Simulation summary

ordered W₀.₅Mo₀.₅ (Cmmm, no. 65), -2% biaxial strain parallel to (010); EAM (force field) (remark: without LO-TO splitting); highest-frequency Γ mode without LO–TO splitting: 289 cm⁻¹
Cu₂NF (P4̄m2, no. 115), under 15 GPa pressure; PBE+D3(BJ); theoretical band-gap energy: 0.00 eV
AlNbO₄ (P4̄m2, no. 115); PET-OMAD-S (machine-learned potential); lowest optical phonon frequency at Γ (imaginary shown as negative): -76.26 cm⁻¹
MnPtNi2 (Pmm2); PBE; unit-cell edge length a: 3.681 Å; b-axis length: 3.739 Å; c-axis length: 7.385 Å; D_calc: 12.01 g/cm³; mean NN distance: 2.556 Å; shortest Pt nearest-neighbour distance: 2.596 Å
EuZrO₂S (P4/mmm, no. 123); MACE-MPA-0 (machine-learned potential); lowest optical phonon frequency at Γ (imaginary shown as negative): -165.8 cm⁻¹
L12 AuPd3 (Pm-3m); r2SCAN; theoretical band-gap energy: 0.00 eV
Sc₃BSn (Pm3̄m, no. 221), in the unit cell of Sc₃BPb; PET-OMAD-S (machine-learned potential); G_VRH: 66.20 GPa; isotropic Young's modulus in the Voigt–Reuss–Hill (VRH) scheme: 155.1 GPa; C11: 187.9 GPa; C12: 23.94 GPa; C44: 57.36 GPa; Poisson's ratio νH in the Hill approximation: 0.171
TaAl (P4/mmm), +2% uniaxial strain along [001]; PBEsol; lowest optical phonon frequency at Γ (imaginary shown as negative): 207.0 cm⁻¹
PtSn4-type IrSn₄, +0.75% biaxial strain parallel to (001); r2SCAN (remark: doubtful); strain energy: 1.291 meV/atom
MnFe₂Ni₃ (Pmma, no. 51); PET-OMat-S (machine-learned potential); E_form: -0.03 eV/atom
Cd3SeTe2 (Imm2), at 2 GPa; PET-MAD-S 1.6 (machine-learned potential); atomic volume: 31.6 Å³/atom
CoAl₂ (Cmmm, no. 65); PBE (remark: doubtful: it includes the strain energy of another functional's geometry); E_form: -0.30 eV/atom